Simulation summary

Si(110) with one H on every top Si atom after H→I exchange of 4.8 per nm², 1.25 nm² supercell by HSE06//r2SCAN+rVV10 (remark: r2SCAN+rVV10 missed its lab check on level shifts) → shift of the vacuum level from the unmodified surface, relative to the potential deep in the slab 0.58 eV
clean (001) surface of anatase TiO2 with 3.1 O nm⁻² exchanged for Br at a ratio of 2 Br per O, 1.28 nm² supercell by r2SCAN+rVV10 (remark: a rebuilt layer, which a real surface needn't reach; the starting surface has a lower form) → shift of the vacuum level from the unmodified surface, relative to the potential deep in the slab 1.19 eV